Within PBEsol on r²SCAN geometries, the point defect Ga_Mo in MoSi2 [#139] (remark: not checked against measurements; may not be converged with the cell's size) is found to have a dissolution energy of Ga with elemental bulk Ga and Mo as reference states of 4.42 eV.